Simulation summary

RPBE//r2SCAN+rVV10 gives the reaction O-SiH2(NEt2)* + O3 → O-SiH(NEt2)(OOOH)* (oxidant's insertion; following O-H* + SiH2(NEt2)2 → O-SiH2(NEt2)* + HNEt2; the grafted Si is bonded to one O of the surface) on SiO2(101) surface (α-cristobalite) bearing 4.9 OH/nm² as single silanols (surface supercell of 1.63 nm²) (remark: not checked against measurements) an adsorption energy before reaction (negative if bound) of -0.07 eV, a reaction energy relative to the separated reactants of -2.89 eV and a best-site reaction energy, separated reactants to product (best of the sites found) of -2.80 eV.